Simulation summary

We ran RPBE on rescaled r2SCAN geometries on an extra F atom in amorphous Ta4N5 (mean over cells, without zero-point energy) (remark: not checked against measurements; a most stable site has a host atom moved to another place, and a lower one may have been missed; an unconverged hop may be higher; for H in metallic glasses such barriers are mostly above the measured ones; a learned potential made the glass) and found that its activation energy of diffusion is 2.82 eV.

We ran RPBE on rescaled r2SCAN geometries on a single O atom inserted into amorphous TiSi (in one cell, at the highest saddle of the easiest endless path, with nearby atoms Si 1.70, Ti 2.05, Ti 2.21, Ti 2.44 Å away, without zero-point energy) (remark: not checked against measurements; a most stable site has a host atom moved to another place, and a lower one may have been missed; for H in metallic glasses such barriers are mostly above the measured ones; a learned potential made the glass) and found that its activation energy of diffusion is 1.95 eV.

We ran PBEsol on rescaled r2SCAN geometries on a single Cl atom inserted into amorphous Ta₄N₅ (in one cell, at the highest saddle of the easiest endless path, with nearby atoms Ta 2.36, N 2.38, N 2.43, N 2.52, N 2.52, Ta 2.58, Ta 2.63, Ta 2.99 Å away, without zero-point energy) (remark: not checked against measurements; a most stable site has a host atom moved to another place, and a lower one may have been missed; for H in metallic glasses such barriers are mostly above the measured ones; a learned potential made the glass) and found that its activation energy of diffusion is 3.30 eV.

When a single O atom inserted into amorphous MoN (not ZPE-corrected, mean across cells) is calculated with r²SCAN (remark: not checked against measurements; a most stable site has a host atom moved to another place, and a lower one may have been missed; an unconverged hop may be higher; leaves out a cell with no converged saddle; for H in metallic glasses such barriers are mostly above the measured ones; a learned potential made the glass), the activation energy of diffusion is 2.55 eV.